Calculated properties

According to HISS, interstitial H near the interface of amorphous La2O3 on amorphous SiO2 (3.5 Å into the amorphous SiO2 from interface 2, bonded to 1 O at charge +1, bonded to 1 Si at charge -1, Fermi level at the VBM of amorphous La2O3, against H2 molecules) (remark: one site in one model; its depth differs with its charge; not checked against measurements) has a defect formation energy E_f for q = -1 of 4.54 eV. According to G0W0@ωB97X-D3(BJ)//ωB97X-D3(BJ), gaseous WF(NH2) (name: amidofluorotungsten) (remark: not checked against measurements; a ground state's spin is unsure) has a binding energy of occupied level 1 counted down from the HOMO, degenerate levels counted once of 7.0 eV, a binding energy of occupied level 2 counted down from the HOMO, degenerate levels counted once of 8.4 eV, a binding energy of occupied level 3 counted down from the HOMO, degenerate levels counted once of 8.5 eV, a binding energy of occupied level 4 counted down from the HOMO, degenerate levels counted once of 11.5 eV, a binding energy of occupied level 5 counted down from the HOMO, degenerate levels counted once of 14.2 eV and a binding energy of occupied level 6 counted down from the HOMO, degenerate levels counted once of 15.2 eV. According to binary-encounter-Bethe (BEB) theory on G0W0 levels//ωB97X-D3(BJ), gaseous Ge(OH)(iPr-amd) (name: (N,N'-diisopropylacetamidinato)(hydroxo)germanium) (remark: not checked against measurements) has a total electron-impact ionization cross section at 70 eV of 32.6 Å², a total electron-impact ionization cross section at 100 eV of 31.7 Å², a total electron-impact ionization cross section at 200 eV of 25.1 Å², a total electron-impact ionization cross section at 500 eV of 14.7 Å² and a total electron-impact ionization cross section at 1000 eV of 8.89 Å². According to PBEsol, the band of the bend of OH bonded to Si (mixed with the symmetric Si-O stretch of OH bonded to Si; the 3rd highest in wavenumber of 3 such; one mode per cell) at the reacting site after the step Si-O-H* + HfCl4 → Si-O-HfCl3* + HCl (earlier: SiCl4 binds at O-H and loses Cl as HCl, then H2O replaces the grafted group's Cl with OH, releasing HCl (three times)) on α-cristobalite SiO2(101) surface with 4.9 single silanol groups per nm² (cell area 1.6 nm²) (remark: such values missed their lab check in r2SCAN+rVV10; the product may have lower forms) has a harmonic frequency ω of 782 cm-1. According to ωB97M-V//r2SCAN+rVV10, the reaction O-InMe2* + O3 → O-InMe(OOOMe)* (oxidant's insertion; following O-H* + InMe3 → O-InMe2* + CH4; the grafted In is bonded to one O and one OH of the surface) on hydroxylated bixbyite In2O3(111) with 3.4×10¹⁴ cm⁻² bridging OH groups (1.78 nm² surface cell) (remark: not checked against measurements; a barrierless path may exist; one determinant describes ozone poorly; the saddle may be that of another motion) has an energy of the transition state above the separated reactants of -0.61 eV and a reverse barrier relative to an intermediate state of 2.67 eV. At the PBEsol on HSE06 geometries level, the Ag interstitial (Ag_i) in β-silicon nitride (charge 0, spin 1/2, about C3h symmetry, nucleus: Si with 4 N at 1.72 to 1.77 Å, 2.71 Å from the atom with the most spin, mean of 3 alike) (remark: the isotropic part lacks core polarization) shows a ²⁹Si isotropic hyperfine coupling constant of 2.44 MHz and an anisotropic ²⁹Si hyperfine constant b (A∥ = a + 2b) of -1.04 MHz. At the rev-vdW-DF2 level, subsurface interstitial O under the W(100) surface (1.2 O atoms/nm², most stable site 2.15 to 4.3 Å deep) shows a largest host-lattice atomic displacement u_max of 0.42 angstrom and an energy cost of distorting the host lattice of 1.77 eV. At the HSE06 level, C on Al's site next to Zr on Al's site in α-Al2O3 (R-3c) (charge -1, spin 1/2, about C1 symmetry, nucleus: Al with 6 O at 1.81 to 1.97 Å, 2.68 Å from the atom with the most spin) (remark: this charge is never the stable one) shows a ²⁷Al quadrupolar coupling constant of -2.91 MHz, an electric field gradient asymmetry parameter of 0.43, a local spin population from Voronoi analysis of 0.013 electrons, a Ns↑ − Ns↓ in the atom's PAW sphere of 0.006 electrons, a l = 1 component of the spin population in the atom's PAW sphere of 0.005 electrons and a Nd↑ − Nd↓ in the atom's PAW sphere of 0.002 electrons. At the r²SCAN level, an O atom (neighbours In at 2.11 Å (which has 5 O), In at 2.13 Å (5 O), In at 2.14 Å (5 O), Zn at 2.29 Å (3 O); 3.41 Å from the defect) at an O vacancy holding one H (charge -1; as H on metal; the missing O was bonded to 4 In; nearest metals In at 1.7 Å, In at 2.4 Å, In at 2.5 Å, In at 2.5 Å and Zn at 2.8 Å) in amorphous ternary oxide containing indium and zinc in a mole ratio of 2 to 1 (remark: not checked against measurements; a learned potential made the glass; it may ionize in a larger cell; metals trap two of the electrons, and in HSE06 such forms are almost never as stable as charge +1; includes a lasting rearrangement of the glass; without the cell's charged background, about 0.2 eV higher per unit of positive charge; with the core hole its sign may differ) shows an initial-state chemical shift of the O 1s binding energy from its mean in the defect-free film of 0.25 eV and an initial-state oxygen 1s core-electron binding energy minus that of the same atom without the defect of 0.51 eV. According to PBEsol, Ca-Ti co-doped wurtzite AlN with 16.7% Ca and 16.7% Ti on the cation sites ((0001)-oriented film at +1% epitaxial strain, biaxial, one Al32Ca8Ti8N48 special quasirandom structure, uniform switching through the hexagonal layered (h-BN-type) phase) (remark: not checked against measurements) has a ferroelectric switching barrier of 228.5 meV per formula unit, an energy difference between the reversed and initial states at fixed dopant positions of -5.0 meV per formula unit and a half the switched polarization along c of 112.2 μC/cm2. According to CCSD(T)//ωB97X-D3(BJ), the bimolecular gas-phase abstraction step F + Al(C2H5)3 → Al(CH3CH)(C2H5)2 + HF has a ΔHr(T = 298 K) of -180.2 kJ mol⁻¹. At the r²SCAN level, an O atom (neighbours Ga at 1.80 Å (which has 4 O), Ga at 1.94 Å (5 O), Ga at 1.97 Å (3 O); 2.9 Å from the defect) at an O vacancy with one H 3.0 Å away (charge 0; as H on metal; the missing O was bonded to 2 Ga and 2 Zn; the metals nearest to the vacant site are Ga at 1.9 Å, Zn at 2.1 Å, Ga at 2.1 Å, Zn at 3.2 Å and Ga at 3.2 Å) in amorphous ternary oxide containing gallium and zinc in a mole ratio of 2 to 1 (remark: a learned potential made the glass; this form is never the stable one in HSE06) shows a Ns↑ − Ns↓ in the atom's PAW sphere of 0.004 electrons and a p contribution to the atom's net spin in its projector augmented-wave (PAW) sphere of 0.047 electrons. According to ωB97M-V//ωB97X-D3(BJ), the gas-phase ligand exchange Ni(dmap)2 + Si2H6 → NiH(dmap) + CH3N(CH3)CH2CH(CH3)OSiH2SiH3 (dmap: 1-dimethylamino-2-propoxide) (remark: not checked against measurements) has a ΔHTS (T = 298 K, triplet, step 1/2, rel. to separated reactants) of 6.6 kJ mol⁻¹. At the HSE06+D3(BJ) + transition-state theory with a kT/h prefactor level, a regular Al-Sn bond near the interface of amorphous Al2O3 on SnO(001) (0.7 Å into the SnO from interface 1, total charge 0, reaction: Al-Sn + HF → Al-F + H-Sn) (remark: one path at one site in one model; may include a change elsewhere in the stack; more than one step, with one saddle converged; the end differs between HSE06 and r2SCAN; not checked against measurements) shows a decadic logarithm of the ZPVE-corrected rate constant of the reverse reaction in s⁻¹ at 125 °C of -10.5 and a decadic logarithm of the ZPVE-corrected rate constant of the reverse reaction in s⁻¹ at 400 °C of -0.7. At the optB88-vdW//rev-vdW-DF2 level, the reaction Ru(PhEt)(chd)* → Ru(PhEt)* + chd* on Ru(10-15) precovered with 5.9 NH per nm² (1.69 nm² cell, PhEt: ethylbenzene, chd: 1,3-cyclohexadiene) (remark: the same calculation in rev-vdW-DF2 missed its lab check on clean surfaces' barriers; a bond is so stretched that an adsorbate may be little more than its pieces; the layer rearranges into a higher form than its reference, and a lower one may exist; an adsorbate's ring lies on the surface, and has nearly left its metal; it may split as it lands; the search may have missed a lower arrangement of the layer; no saddle, as the path falls straight to the products; the top lies below the separated reactants or products) shows an energy barrier of the proposed pathway from the adsorbed reactant of -0.07 eV. According to r²SCAN, Pd migration by the vacancy mechanism in Ru2Al3 (I4/mmm) (starting from Pd on Al's site and a vacancy of Al, whose lowest pair has Pd moved to Ru's site) has a net Bader charge of the Pd atom in the transition state of -1.51 e, a Pd magnetic moment at the saddle point of 0 μ_B, a relaxation volume ΔV_rel at the transition state of -4.3 Å3, a minimum Pd-Al distance at the transition state of 2.45 angstrom and a minimum Pd-Ru distance at the transition state of 2.67 angstrom. According to r²SCAN, the V_Ta–Cl complex in TaSi2 (tantalum disilicide) (#180) (Cl coordination: 5 Si + 1 Ta, vacancy E_f included, Cl ref.: HCl with H2 evolved, Ta ref.: pure element) (remark: not checked against measurements) has a solution energy E_sol excluding zero-point energy of 6.86 eV and a zero-point-corrected energy of solution ΔE_sol of 6.86 eV. At the HSE06 (partly with r2SCAN force constants) + T-matrix and Boltzmann transport level, Ba on C's site in C (Fd-3m) (charge -2, no free-carrier scattering, 1e20 defects/cm³) (remark: the same calculation in r2SCAN missed its lab check on dopants that give free carriers; from a small supercell, whose images affect the defect strongly) shows a ⟨τph-def⁻¹⟩ at 4 THz (mass difference only) of 8.9 ns⁻¹, a ⟨τph-def⁻¹⟩ at 6 THz (mass difference only) of 220 ns⁻¹, a ⟨τph-def⁻¹⟩ at 8 THz (mass difference only) of 730 ns⁻¹, a ⟨τph-def⁻¹⟩ at 12 THz (mass difference only) of 96 ns⁻¹, a ⟨τph-def⁻¹⟩ at 16 THz (mass difference only) of 59 ns⁻¹ and a ⟨τph-def⁻¹⟩ at 24 THz (mass difference only) of 75 ns⁻¹. At the optB88-vdW//rev-vdW-DF2 level, the reaction SiHCl3* → SiHCl2* + Cl* on Si-terminated CoSi2(111) precovered with 3.4 acac per nm² (1.49 nm² cell, acac: acetylacetonate) (remark: the same calculation in rev-vdW-DF2 missed its lab check on clean surfaces' barriers; the layer rearranges into a lower form than its reference; the layer has a lower arrangement that the search missed; the barrier may be too high, as the path starts above the reactants' lowest state; counts from the reactant's rearranged layer; the top may be too high, as its layer is in a higher form than the reactant's; the barrier may be too low, as DFT didn't follow the whole path) shows an activation energy (Ea) relative to the adsorbed reactant state of 1.80 eV. According to r2SCAN+rVV10//rev-vdW-DF2, the sublimation 1/2 Ga2(C7H17N2O)2(Me)4(s) → GaC9H23N2O(g) (C7H17N2O has SMILES CN(C)CC([O-])CN(C)C) (P-1 molecular solid, Z(prim) = 1, packing assumed isostructural with the In analogue (hypothetical), ordered approximant of a disordered structure) (remark: the same calculation in rev-vdW-DF2 missed its lab check on differences between like compounds) has a molar enthalpy of sublimation at T = 298 K of 122.0 kJ mol⁻¹. At the RPBE//rev-vdW-DF2 level, the reaction Ni(CH2CHCH2)(Cp)* → Ni(CH2CHCH)(Cp)* + H* on Ni/Si-terminated NiSi(111) precovered with 7.8 Ni per nm² (surface cell area 1.16 nm²) (remark: the barrier may be far too high, as the path may not begin at the reactant's lowest pose) shows an ETS − E(gas-phase reactant) of -0.73 eV. According to ωB97M-V/SMD//B3LYP-D4, the third transition state in the aqueous cleavage of the Ge-Ge bond of Ge(OH)F2-GeH3 (a cluster model of germanium) by OH⁻ (3 further explicit waters, etchant at 1 mol/L, associative path; at this point: H transfer) has an IAO-derived charge of the germanium center of 1.85 e and an intrinsic atomic orbital (IAO) charge of the departing germanium of -0.13 e. At the r2SCAN+rVV10//rev-vdW-DF2 level, SiH3CH3* → SiH2CH3* + H* on Si-terminated PtSi(011) (b < a < c) with 15.8 Si nm⁻² preadsorbed (surface cell area 1.58 nm²) (remark: the same calculation in rev-vdW-DF2 missed its lab check on clean surfaces' barriers; the surface itself rearranges; the search may have missed a lower arrangement of the layer) shows an activation energy (Ea) relative to the adsorbed reactant state of 0.70 eV and an ETS − E(gas-phase reactant) of 0.36 eV. At the r2SCAN+rVV10 + harmonic transition-state theory on rescaled rev-vdW-DF2 geometries and vibrations level, near-surface diffusion of atomic H into the Mo(100) slab (H coverage 15.1 nm⁻² (12 atoms/cell), the most weakly held adatom going from its lowest-energy surface site to its lowest-energy site at depth ≤2.15 Å, the rest remaining adsorbed, no tunneling) (remark: not checked against measurements) shows a log₁₀(k/s⁻¹) at 200 °C of 0.0, a log₁₀(k/s⁻¹) at 300 °C of 2.3 and a log₁₀(k/s⁻¹) at 400 °C of 3.9.